Calculated properties

r2SCAN run on wurtzite GaN (P63mc), P on N's site next to S on N's site, charge +1, atom: P with 4 Ga at 2.18 to 2.21 Å, part of the defect finished: ground-state Bader charge of P = -1.02 e
DD-PBE0 on HSE06 geometries run on HfZrO4 (Pc), La on Hf's site next to a vacancy of O, polar orthorhombic phase, Hf and Zr in alternate (001) planes, charge -2, spin 1/2, on the O site with 2 Hf and 1 Zr at a mean 2.11 Å, about C1 symmetry, nucleus: Zr with 6 O at 2.05 to 2.38 Å, 5.06 Å from the atom with the most spin (remark: hardly checked against measurements for such a metal; the orbital term is left out, and may be large; the isotropic part lacks core polarization) finished: b(⁹¹Zr) (axial hf coupling, A∥ = a + 2b) = 1.23 MHz
r2SCAN+rVV10 with HSE06 band edges + a hydrogenic model with r2SCAN's band mass run on AlSb (F-43m), interstitial K, in the growth that favours it most, with chemical potentials relative to the elements of -0.99 eV for K (remark: a lower state may be missing; not checked against measurements) finished: E_f(q = 0, EF = E_VBM) = 3.18 eV
ωB97M-V/C-PCM//B3LYP-D4 run on aqueous reaction Si(NH2)2(OH)-NH2 + F⁻ + NH4⁺ (Si–N cleavage, silicon nitride cluster model), reactants plus 3 explicit H2O, preformed etchant complex conc. 1 M, associative mechanism (remark: this method missed its lab check; ωB97M-V's Si-N barriers are far below those from measured etch rates) finished: activation free energy at 25 °C (largest rise from the reactants or any earlier minimum) = 39.9 kJ mol⁻¹, log₁₀(k_TST/s⁻¹) per bond (25 °C, [preassociated etchant] = 1 M) = 5.8